DFT results

Task: estimate the PBE0-D3(BJ) result for gaseous [Mg(NHMe)2]2.
Answer: r_min(Mg–N), centre to ligand 1.904 Å, longest Mg-N bond length, centre to ligand 2.072 Å, intrinsic atomic orbital (IAO) charge of the central Mg atom 1.57 e, net Bader charge on the Mg center 1.69 e and internuclear distance between the central atoms 2.885 Å

Task: estimate the PBE0-D3(BJ) on r2SCAN+rVV10 geometries result for the reaction Si-O + H2S → Si-SH + H-O of one molecule with one Si-O bond in non-crystalline SiO₂ (at one 1.62 Å bond picked as typical, with the attacked Si bonded to 4 O, and the leaving O to 2 Si at an angle of 128° to the bond) (remark: not checked against measurements; a learned potential made the glass).
Answer: pre-reactive complex energy relative to the separated reactants (free molecule and empty glass) 0.48 eV